Computed values

formula & symmetry & case & method & remark & D(E) averaged from about 0.4 eV below to about 0.4 eV above E$_F$ [states/eV per atom] \\
\hline
fcc Ir & Fm-3m, cubic & - & PW91 & - & 1.006 \\
Au$_4$In$_7$Sn & P-43m, cubic & point defect $\mathrm{Pb_{In}}$ (site 1 of 3), 1 in every 14 substituted & PW91 & - & 0.384 \\
Ti$_2$GaAs$_3$ & P-6m2, hexagonal & point defect $\mathrm{V_{As}}$ (q = 0) (6-fold site), 24-site supercell & r2SCAN+rVV10 & - & 0.487 \\
Ti$_2$SiGe & Pm, monoclinic & point defect $\mathrm{Zn_{Si}}$ (site 1 of 4), 1 in every 8 substituted & optB88-vdW & - & 0.584 \\
PtSeTe & P3m1, trigonal & point defect $\mathrm{As_{Se}}$, 1 in every 9 substituted & DFT (PBEsol) & doubtful & 0.312 \\
HfIr3 & Pm-3m & neutral O interstitial, 32-atom cell & r2SCAN meta-GGA & - & 0.590 \\
Nb$_2$GaC MAX phase & - & - & r2SCAN meta-GGA & - & 0.399 \\
Pd3In2PCl & R3m & - & DFT (PBE) & - & 0.399 \\
Nb$_2$WMoSe$_8$ & Pmm2, orthorhombic & point defect $\mathrm{W_{i}}$ (q = 0), 24-site supercell & r2SCAN+rVV10 & - & 0.376 \\
WTi$_3$Si$_3$Ge & Pm, monoclinic & point defect $\mathrm{Al_{Si}}$ (next to 4 Ge, 2 Si, 4 Ti and 2 W), 16.7% Al doping & DFT (PBE) & - & 0.589 \\
HfTiGa4 & I-4m2 & - & r2SCAN+SOC & - & 0.330 \\
kappa-phase Hf$_9$W$_4$S & - & point defect $\mathrm{S_{i}}$ (q = 0), 28-site supercell & r2SCAN meta-GGA & - & 0.681 \\
BaFe$_2$Al$_9$ & P6/mmm, hexagonal & - & r2SCAN meta-GGA & - & 0.569 \\
In$_2$PSb & R3m, rhombohedral & point defect $\mathrm{V_{Sb}}$ (q = 0), 28-site supercell & DFT (PBEsol) & - & 0.144 \\
PtNi$_3$Ge$_2$Si$_2$ & Amm2, orthorhombic & - & r2SCAN meta-GGA & - & 0.268 \\
Pt2NiCu9 & P4/mmm & - & DFT-LDA & doubtful & 0.465 \\